When MnFeZn₄ (P4/mmm, No. 123) (+0.8% uniaxial strain along [100]) is calculated with DFT (r2SCAN), the net spin moment is 1.08 Bohr magnetons per atom.
We ran hybrid DFT (HSE06) on Cr3Ge (Pm-3n) (-1.5% biaxial strain in the (111) plane) (remark: without LO-TO splitting) and found that its maximum zone-center phonon frequency (no LO-TO splitting) is 354 cm^-1.
We ran DFT (LDA) on ZrGaIn₂ (I4/mmm, No. 139) and found that its volume per atom is 19.4 Å3/atom.
When BaLa₂O₄ (Fd3̄m, No. 227) is calculated with DFT (r2SCAN), the directionally averaged hole effective mass (harmonic mean) is 1.342 mₑ.
We ran r2SCAN+rVV10 on Ag2CuAuGa8 (I4/mmm) and found that its N(E) within ~0.4 eV of EF is 0.286 states/eV per atom.
We ran PET-OMat-S (machine-learned potential) on TaPt (Cmcm, No. 63) (remark: without LO-TO splitting) and found that its maximum zone-center phonon frequency (no LO-TO splitting) is 176 cm^-1.
When Mg₂Zn₂S₃Se (P3m1, No. 156) (-1% uniaxial strain along [11-20]) is calculated with HSE12s, the volume per atom is 22.0 Å3/atom.
When In₂Al₃As₃Bi₂ (Imm2, No. 44) is calculated with SevenNet-0 (machine-learned potential), the polycrystalline shear modulus in the Voigt-Reuss-Hill approximation is 13.98 GPa, the Hill-averaged Young's modulus is 38.19 GPa, the Poisson's ratio νH in the Hill approximation is 0.366, the longitudinal wave velocity of the polycrystalline aggregate is 3.496 km/s, the transverse acoustic velocity vT in polycrystalline form is 1.608 km/s and the Debye temperature ΘD from the average sound velocity is 175.0 K.
We ran SCAN+rVV10 on Rb₂NbMnF₆ (Fm3̄m, No. 225) (remark: doubtful) and found that its directionally averaged hole effective mass (harmonic mean) is 8.025 mₑ.
When Ag₂Sc₂S₃Se (C2, No. 5) is calculated with DFT-PBEsol, the effective mass of electrons is 0.84 mₑ.
When BaAgZn₂Ga (Imm2, No. 44) (at 2 GPa) is calculated with hybrid DFT (HSE06), the volume per atom is 22.4 Å3/atom.
We ran DFT (r2SCAN) on Ti₈Mg₃Cd (C2/m, No. 12) and found that its transverse acoustic velocity vT in polycrystalline form is 3.276 km/s and its Debye temperature ΘD from the average sound velocity is 409.7 K.
We ran DFT-PBEsol on GaS₂ (P1, No. 1) and found that its volume per atom is 21.6 Å3/atom.
When Cd2Mg2S3Se (R3m) is calculated with DFT (r2SCAN), the density ρ is 3.738 g/cm3, the average nearest-neighbour interatomic distance is 2.506 Å, the lattice parameter a is 4.130 Å, the c is 40.46 Å and the avg. NN distance at the Mg site (4 neighbors) is 2.518 Å.
When CaZnCu (P4/nmm, No. 129) is calculated with MACE-MPA-0 (machine-learned potential) (remark: without LO-TO splitting), the maximum zone-center phonon frequency (no LO-TO splitting) is 172 cm^-1.
We ran HSE06+D3 on SiGeCl4 (Pmn21) and found that its highest zone-center phonon frequency of the computed cell is 613.7 cm^-1 and its alloy formation enthalpy from the Pnma parent compounds SiCl₂ and GeCl₂ is 1.404 meV/atom.